DFT results

WReSe4 (P-6m2, #187), pressurized to 2 GPa by PBE+D3(BJ) => lattice constant a 3.237 angstrom, c-axis length 12.49 angstrom, D_calc 10.05 g/cm³, average nearest-neighbour interatomic distance 2.525 angstrom, minimum distance from Re to its nearest neighbors 2.522 angstrom, longest center-to-vertex distance in the Re coordination polyhedron 2.522 angstrom
ordered Zn2Sn0.5Si0.5O4 (I-4, #82), -1.5% (110) biaxial strain, out-of-plane dimension fixed by rigid-ion Morse (force field) => E_strained − E_unstrained 5.053 meV/atom, ⟨σ_∥⟩ (tension positive) -4.480 GPa
KSe (P-62m, #189) by DFT-PBEsol (remark: doubtful) => direction-averaged optical dielectric constant 3.810, polarization-averaged long-wavelength refractive index 1.952
Mn (Im-3m, #229) by DFT (LDA) (remark: not the ground state) => magnetic moment per atom 0.00 Bohr magnetons per atom
ordered WGe0.5Si1.5 (Amm2, #38), under uniaxial strain of +1% in the [100] direction by DFT-PBE => atomic volume 14.2 Å3/atom
TiWRu2 (P4/mmm, #123), -4.5% (001) biaxial strain, out-of-plane dimension fixed by DFT-PBE => D(E) averaged from about 0.2 eV below to about 0.2 eV above E_F 0.652 states/eV per atom, average Fermi velocity 5.220 10⁵ m/s, E_strained − E_unstrained 123.0 meV/atom, ⟨σ_∥⟩ (tension positive) -32.33 GPa
PbGeCS (P3m1, #156), -1% isotropic strain within the (0001) plane by r²SCAN+D3(BJ) (remark: doubtful) => D(E) averaged from about 0.2 eV below to about 0.2 eV above E_F 0.065 states/eV per atom
B4SbP3 (P-43m, #215) by GFN1-xTB (tight binding) => average electron effective mass 0.54 m_e